First-principles data

Compound & Case & Theory & Remark & min. Hf-O bond distance [Å] & max. Hf-O bond distance [Å] & Hf–Cl(ads) bond length [Å] \\
\hline
hydroxylated monoclinic HfO2(-111) surface (2.3 terminal OH/nm², 2.3 bridging OH/nm²) & surface Hf atom (bonded to 6 O, and to Cl of the adsorbate; 1.6 Å below the adsorbate-free surface's top heavy atom; one of 2 alike) beside intact adsorbed TaCl5, adsorbed at a surface density of 0.76 × 10¹⁴ per cm² & r2SCAN+rVV10 & a bond of the surface opens & 2.05 & 2.28 & 2.62 \\